Computed values

When an N dangling bond (backed by two Si) with added H near the interface of nitrided SiO2 on Si(001) (2.0 Å from interface 2 on the amorphous SiO2 side) is calculated with DFT (r2SCAN) (remark: one site in one model; shallow levels aren't counted; a lower structure may be missing), the thermodynamically stable charge state across the entire band gap of Si is 0.00 e. We ran TASK on O vacancy close to the Si(001)/Si4O5N2 interface (0.6 Å on the Si side of interface 2, site bonded to 2 Si atoms) (remark: one site in one model; shallow levels aren't counted; a nearby site is lower; a lower state of another sort isn't counted) and found that its thermodynamically stable charge state across the entire band gap of Si is 0.00 e. When a Si dangling bond (backed by two Si and one O) with added H near the interface of La-doped HfO2/SiO2 on Si(001) (0.5 Å deep in Si, interface 1, top SiO2/Si(001) interface) is calculated with HISS (remark: one site in one model; shallow levels aren't counted; a lower structure may be missing), the thermodynamically stable charge state across the entire band gap of Si is 0.00 e. We ran hybrid DFT (HSE06) on an O vacancy near the interface of HfO2 on Si(001) (3.8 Å into the amorphous HfO2 from interface 1, the upper (001) face of Si against HfO2, at a site bonded to 4 Hf) (remark: one site in one model; shallow levels aren't counted; a lower structure may be missing) and found that its thermodynamically stable charge state across the entire band gap of Si is 2 e. We ran DFT (r2SCAN) on a Si dangling bond (backed by two N and one O) with added OH near the interface of Si2N2O on Si(001) (3.5 Å from interface 1 on the amorphous Si2N2O side) (remark: one site in one model; shallow levels aren't counted; a lower structure may be missing) and found that its thermodynamically stable charge state across the entire band gap of Si is 0.00 e.